Computed values

r2SCAN predicts that the Heᵢ defect in Ta₂PdAl₃ (No. 194) has a change of the cell's net moment with one He atom added of 0.00 μB.
r2SCAN gives the Heᵢ defect in Sc₂Hf₇N₁₀ (No. 12) a change of the cell's net moment with one He atom added of 0.00 μB.